DFT results

Crystal & Method & TS Ta···Br distance (bond cleavage) [Å] & Modulus of the imaginary harmonic frequency of the transition structure on a rigid slab [cm⁻¹] & q_Bader(ads) at the TS [e] & ΔE_ZPE‡ for the forward reaction [eV] \\
\hline
surface reaction Ta(NH3)Br(a) → Ta(NH3)(a) + Br(a) on the N termination of ε-TaN(10-11) & rev-vdW-DF2 & 3.08 & 44 & 0.57 & -0.02 \\